DFT results

- BaIr2In9 (#191), r2SCAN-relaxed structure: r2SCAN + Boltzmann transport with a constant mean free path (remark: this method missed its lab check) ordinary Hall coefficient for B ∥ a and ωcτ ≪ 1 at 295 K (RH < 0 for electrons) 14.4 ×10⁻¹⁰ m³/C, 295 K low-field ordinary Hall coefficient (B along c, electrons negative, holes positive) 5.43 ×10⁻¹⁰ m³/C, orientationally averaged weak-field ordinary Hall coefficient at 295 K 11.4 ×10⁻¹⁰ m³/C